Computed values

## zinc(II) oxide (ZnO), (10-10) surface plane, film 5.6 angstroms in thickness
HSE06@PBE results
E_vac − E_CBM: 4.32 eV
measured: electron affinity = 4.6 eV (single crystal, (10-10) face, sputtered and annealed, extrapolated to time zero after annealing, ARUPS)

## GaInSSe, 2D sheet
PBEsol+D3 results
E_vac − E_CBM: 4.53 eV

## Bi2OSe2, V_Se⁰ (4-fold site) in a sheet, supercell size: 20 atoms
GGA-PBE results
remark: doubtful
E_vac − E_CBM: 4.45 eV

## silicon dioxide (SiO2) in Cc, (0 1 0) surface plane, film 8.8 angstroms in thickness
GGA-PBE results
E_vac − E_CBM: 4.92 eV
measured: SiO2 (phase not stated): electron affinity = 0.9 eV

## B3N2P, 2D sheet
GGA-PBEsol results
E_vac − E_CBM: 2.71 eV

## AlAsGaN(11-20) in P3m1, film 7.0 angstroms in thickness
GGA-PBEsol results
E_vac − E_CBM: 3.99 eV

## GeSSeSn in Pm, 2D sheet, 4-layer stack
optB86b-vdW results
remark: doubtful
E_vac − E_CBM: 4.40 eV

## InN3ScY(11-20) in P3m1, film 6.7 angstroms in thickness
r²SCAN results
E_vac − E_CBM: 2.66 eV